Calculated properties

| compound | symmetry | case | theory | remark | density of states within about 0.4 eV of the Fermi energy [states/eV per atom] |
|---|---|---|---|---|---|
| orthorhombic Cr2Ir3B5 | No. 44 | - | TASK | - | 0.472 |
| hexagonal Hf2MoN3 | No. 187 | neutral hafnium antisite on the molybdenum site (Hf_Mo), supercell of 48 atoms | SG4 | - | 0.487 |
| cubic RuCd6 | No. 225 | - | SCAN+rVV10 | - | 0.411 |
| monoclinic Mg3Lu4Co2 | No. 10 | - | DFT-PBEsol | - | 0.857 |
| Ta4AlRh11 | I4/mmm | - | MS-B86bl | - | 0.467 |
| monoclinic SrZn3 | No. 12 | (100)-oriented surface, 15.2 Å thin film | DFT-r2SCAN | - | 0.495 |
| PdAgSn4 | P4/mmm | - | DFT-PBEsol | doubtful | 0.463 |
| Sc4SiSe3 | I4/mmm | - | DFT-r2SCAN | - | 0.389 |